DFT results

Within r²SCAN+rVV10, MnC6N2H4Br2 (P21) is found to have a nearest neighbours (C–H) of 1.08 Å, a nearest neighbours (C–N) of 1.15 Å, a nearest neighbours (C–C) of 1.38 Å, a nearest neighbours (Mn–N) of 2.18 Å and a nearest neighbours (Mn–Br) of 2.65 Å.
Within r²SCAN+rVV10, K₅HBr₄ (No. 139) is found to have an electron mass (in the ab plane) of 0.42 m_e and an electron mass (along c) of 0.54 m_e.
YGa (No. 221) was studied in r2SCAN, where its mean interband ε2 from 800 to 2500 nm equals 24.
LiAlAs₂O₇ (No. 5) was studied in r²SCAN shifted to the HSE06 gap, where its onset of direct absorption at 1 per μm equals 5.85 eV, its calculated onset above band gap equals 0.27 eV, its onset of direct absorption at 10 per μm equals 6.64 eV, its direct absorption at 589 nm equals 0.00 per μm and its efficiency of an ideal solar cell 0.5 μm thick by direct absorption equals 0.0 %.
Within r2SCAN, Ca₃Ag₃AsP₂ (No. 189) is found to have an interband ε2 (3 eV) of 19 and an interband ε2 (5 eV) of 7.6.
Within r2SCAN, vanadium(II) selenide (No. 194) is found to have a bulk modulus of 84 GPa.
Ba12Ag2Au5 (C2/m) was studied in r2SCAN, where its formation energy equals -0.44 eV/atom.
Rb₂CmO₃ (No. 12) was studied in r2SCAN, where its calculated band gap equals 0.00 eV.
NbPtCu₄ (No. 216) was studied in r2SCAN, where its mean Bader charge (Nb) equals 1.43 e, its mean Bader charge (Pt) equals -0.97 e and its mean Bader charge (Cu) equals -0.12 e.
Na₅Ni₂(CO₃)₂(PO₄)₂ (No. 6) was studied in HSE06, where its sizes of the largest moments within atomic spheres (Ni) equals 1.73 μB and its sizes of the largest moments within atomic spheres (O) equals 0.11 μB.
La₂Au₃Al₄Si₂ (No. 65) was studied in r2SCAN, where its electrons per atom (filled shells, Al 3p) equals 2.2, its band centre from the Fermi level (filled shells, Al 3p) equals -3.56 eV, its electrons per atom (filled shells, Si 3p) equals 2.9 and its band centre from the Fermi level (filled shells, Si 3p) equals -3.06 eV.
PbPdBr₆ (No. 15) was studied in r²SCAN+rVV10, where its electron density of states mass equals 2.4 m_e, its effective density of conduction states at 300 K equals 9.2e+19 per cm³, its distance to the next conduction band equals 0.00 eV, its hole mass equals 3.3 m_e, its hole density of states mass equals 5.2 m_e and its effective density of valence states at 300 K equals 3e+20 per cm³.